BiGaWO6 (P-31c); r2SCAN; mean Bader charge (Bi) 2.12 e; mean Bader charge (Ga) 2.04 e; mean Bader charge (W) 3.14 e; mean Bader charge (O) -1.22 e
MnVI4 (P2/m); r²SCAN+U+rVV10; mean Bader charge (Mn) 1.21 e; mean Bader charge (V) 1.22 e; mean Bader charge (I) -0.61 e
PdPtBi4 (P4/mmm); r²SCAN+rVV10; mean Bader charge (Pd) -0.54 e; mean Bader charge (Pt) -0.91 e; mean Bader charge (Bi) 0.36 e
Ba4Hf3O10 (I4/mmm); r2SCAN; mean Bader charge (Ba) 1.56 e; mean Bader charge (Hf) 2.67 e; mean Bader charge (O) -1.42 e